Calculated properties

PET-OMAD-S (machine-learned potential) gives Hf2ZrCN2 [Imm2, #44] ((001) biaxial strain, ε = +1%) an E(ε) − E(0) of 3.557 meV/atom and an avg. in-plane stress (+ = tension) of 4.752 GPa.
PET-OMat-S+D3(BJ) (machine-learned potential) predicts that MoSeTe [P63mc, #186] ((0001) biaxial strain, ε = +1%) has an E(ε) − E(0) of 2.575 meV/atom and an avg. in-plane stress (+ = tension) of 1.832 GPa.
DFT-PBE gives SrCaAl4Si4 [P2/m, #10] (under biaxial strain of -3% in the (001) plane, other dimensions fixed) an E(ε) − E(0) of 22.31 meV/atom and an avg. in-plane stress (+ = tension) of -5.802 GPa.
DFT-PBE predicts that InGa2Al5N8 [P-42m, #111] ((001) biaxial strain, ε = -0.5%) has an E(ε) − E(0) of 0.508 meV/atom and an avg. in-plane stress (+ = tension) of -1.264 GPa.
rigid-ion Morse (force field) gives BaSrZr2O6 [P4/mmm, #123] (shear strain of +2.25% between the [100] and [001] directions) an E(ε) − E(0) of 1.742 meV/atom and a tangential stress of 1.705 GPa.
PET-OMAD-S (machine-learned potential) gives B2 TiRu ((001) biaxial strain, ε = -0.8%) an E(ε) − E(0) of 2.520 meV/atom and an avg. in-plane stress (+ = tension) of -3.613 GPa.
DFT (LDA) gives HgZnSSe [R3m, #160] ((0001) biaxial strain, ε = +3%) an E(ε) − E(0) of 14.46 meV/atom and an avg. in-plane stress (+ = tension) of 3.254 GPa.
MACE-MPA-0 (machine-learned potential) predicts that GeSi2N4 [Pm] (-0.75% biaxial strain in the (100) plane) has an E(ε) − E(0) of 1.643 meV/atom and an avg. in-plane stress (+ = tension) of -3.137 GPa.
PBE+D3 gives MgZnO2 [P4/mmm, #123] (uniaxial strain ∥ [100]: -3%) an E(ε) − E(0) of 7.282 meV/atom and a uniaxial stress (+ tensile, − compressive) of -8.280 GPa.
MACE-MPA-0 (machine-learned potential) gives Zn6GaAl3O12 [Cm, #8] (uniaxial strain ∥ [001]: -2%) an E(ε) − E(0) of 1.727 meV/atom and a uniaxial stress (+ tensile, − compressive) of -2.486 GPa.
PET-MAD-S 1.6 (machine-learned potential) gives TaReMo2P4 [Pmm2, #25] ((001) biaxial strain, ε = -2%) an E(ε) − E(0) of 15.76 meV/atom and an avg. in-plane stress (+ = tension) of -9.016 GPa.
DFT-PBE predicts that In3PAsSb [Imm2, #44] ((100) biaxial strain, ε = -0.75%) has an E(ε) − E(0) of 0.974 meV/atom and an avg. in-plane stress (+ = tension) of -0.696 GPa.